{"compound": "NaSbS2", "space_group": "#12", "system": "(0 1 0)-oriented surface", "method": "r2SCAN+rVV10", "surface energy per unit area [J/m2]": 0.31}
{"compound": "BaSrPb2O6", "space_group": "#26", "system": "(0 0 1)-oriented surface", "method": "r²SCAN", "surface energy per unit area [J/m2]": 0.99}
{"compound": "Sc4Ni3Ga", "space_group": "#166", "system": "(11-20)-oriented surface, no spin", "method": "r²SCAN", "surface energy per unit area [J/m2]": 1.36}
{"compound": "MoPd7", "space_group": "Fm-3m", "system": "(311) surface", "method": "r²SCAN", "surface energy per unit area [J/m2]": 1.80}